Calculated properties

* InGaZnO4 in a low-density amorphous state at 5.24 g/cm³, Zn atom (bonded to 3 O and 1 H; to 4 O without the defect; 1.89 Å from the defect) at an O vacancy holding one H (charge +1; as H on metal; the missing O was bonded to 1 In, 2 Ga and 1 Zn; nearest metals Ga at 2.0 Å, Ga at 2.0 Å, Zn at 2.1 Å, In at 2.4 Å and Zn at 3.7 Å): r2SCAN meta-GGA (remark: not checked against measurements; a learned potential made the glass; the structure isn't a minimum in HSE06; without the cell's charged background, about 0.2 eV higher per unit of positive charge; with the core hole its sign may differ) Zn 1s XPS binding energy shift (initial-state approximation) referenced to the mean of all Zn sites in the defect-free film 0.73 eV, initial-state contribution to the Zn 1s binding energy shift, referenced to the same atom with no defect present 0.46 eV